First-principles data

Calculations on a neutral Pb vacancy in rock-salt PbTe (space group Fm-3m) (32-atom cell, Te-rich) with MS2 (remark: doubtful: it includes the strain energy of another functional's geometry) yield an E$_f$ of 1.3 eV.
Calculations on GaInAsBi (11$\bar{2}$0) (space group R3m) (slab thickness = 8.9 Å) with GGA-PBE yield an ionization energy of 4.4 eV.
Calculations on TlCu$_2$Te$_2$ (space group I4/mmm) with DFT-LDA yield a DOS within ~0.4 eV of E$_F$ of 0.346 states/eV per atom.
Calculations on Y2InGa9N12 (space group P1) with r²SCAN yield an E$_{mix}$ (ref. InGa$_3$N$_4$ and YGa$_3$N$_4$, both Pm) of -0.881 meV atom⁻¹.
Calculations on Sr$_5$P$_3$O$_{12}$ (space group P$\bar{1}$) with SevenNet-0 (machine-learned potential) yield a bulk modulus B of 65 GPa.
Calculations on Ti$_2$CN (11$\bar{2}$0) (space group R$\bar{3}$m) (slab thickness = 6.1 Å) with MACE-MPA-0 (machine-learned potential) yield an E$_{surf}$ of 3.2 J m-2.
Calculations on the point defect Pb$_{\mathrm{Cd}}$ in hcp cadmium (+2% biaxial strain in the (0001) plane, 1/36 doping) with r²SCAN+rVV10 yield a DOS within ~0.4 eV of E$_F$ of 0.368 states/eV per atom.
With LDA+U, we obtain for MnCoBa$_2$O$_5$ (space group P4/mmm) (remark: doubtful) a DOS within ~0.4 eV of E$_F$ of 0.298 states/eV per atom and a spin polarization around the Fermi energy of -44.96 %.
Calculations on Al$_4$Cu$_3$ (100) (space group C2/m) (slab thickness = 8.7 Å) with r²SCAN yield a work function Φ of 4.4 eV.
Experimentally, bulk MgSiN2 (Pna21) has a band gap of 5.6 eV (X-ray emission and absorption). Calculations on orthorhombic magnesium silicon nitride (100) (slab thickness = 5.3 Å) with GGA-PBEsol yield a calculated bandgap of 2.4 eV.
With GGA-PBEsol, we obtain for AgCu$_3$Ni$_2$ (space group Amm2) an atomic volume of 12 Å³ per atom.
Calculations on a neutral As vacancy (site 1 of 4) in Ga2NAs (space group Cm) (32-atom cell) with GGA-PBE (remark: doubtful) yield a DOS within ~0.4 eV of E$_F$ of 0.121 states/eV per atom.
Calculations on the point defect Ni$_{\mathrm{Fe}}$ in FeKTe$_2$ (space group C2/c) (+3% biaxial strain in the (010) plane, 1/8 doping) with GGA-PBE yield a calculated HOMO-LUMO gap of 0.105 eV.
With LAK, we obtain for Mg$_2$AsCl (11$\bar{2}$0) (space group R3m) (slab thickness = 4.4 Å) a calculated bandgap of 2.0 eV.
With DFT-LDA, we obtain for the (11-20) surface of Co2Pd (space group P-3m1) (5.1 Å film) a magnetic moment per atom of 1.3 μ_B/atom.
With PBE0, we obtain for Al$_6$P$_2$NAs$_3$ (space group P31m) a calculated bandgap of 2.3 eV.
With GGA-PBE, we obtain for the (100) surface of Sc5AlN6 (space group C2/m) (20.1 Å film) an E$_{vac}$ − E$_{CBM}$ of 3.3 eV.
Calculations on a sheet of 2H-tantalum disulfide (1-layer slab) with AM05 yield a calculated bandgap of 0.0 eV.
With PBE+D3, we obtain for PbAl$_2$GeI$_2$ (space group P3m1) a DOS within ~0.2 eV of E$_F$ of 0.295 states/eV per atom, a G$_H$ of 9.45 GPa, a Young's modulus (Voigt–Reuss–Hill average) of 25.34 GPa, an elastic stiffness coefficient c$_{11}$ of 49.20 GPa, an elastic stiffness coefficient c$_{12}$ of 32.83 GPa and an elastic stiffness coefficient c$_{13}$ of 12.58 GPa.
With GGA-PBE, we obtain for the (100) facet of cuprostibite (dicopper antimonide) (slab thickness = 8.1 Å) an E$_{surf}$ of 0.8 J m-2.
Calculations on Au$_2$Mn (001) (space group I4/mmm) (slab thickness = 12.9 Å) with MACE-MPA-0 (machine-learned potential) yield an E$_{surf}$ of 1.1 J m-2.
With HSE06@PBE, we obtain for ordered Ga$_{0.5}$Al$_{0.5}$N (010) (space group Cm) (slab thickness = 4.7 Å) a calculated bandgap of 2.9 eV.
Calculations on a sheet of SiSSe (space group P3m1) (4L) with PBE+D3(BJ) (remark: doubtful) yield an ionization energy of 5.0 eV.
Calculations on TiHf$_5$C$_6$ (space group C2/m) with PET-MAD-S 1.6 (machine-learned potential) (remark: without LO-TO splitting) yield a highest Γ-point phonon frequency of 695 1/cm.